DFT results

Formula, Symmetry, System, Functional, Remark, "Equilibrium activation energy for diffusion by the vacancy mechanism, relative to its most stable site [eV]"
Al, "Fm-3m, no. 225", Cu in solid solution, r2SCAN, this method missed its lab check on differences between solutes, 1.38
Ti, P63/mmc, dissolved Sb, r2SCAN, this method missed its lab check on differences between solutes, 2.79